DFT results

Within HSE, NaGaP [C2/m] is found to have a net magnetic moment μ of 0.0 μ_B/atom.

Within r²SCAN, Cu$_2$Ga$_4$Li [#123] is found to have a minimum over directions of the phonon-limited resistivity ρ at room temperature (r2SCAN, with SOC correction if any) of 7.30 uOhm cm.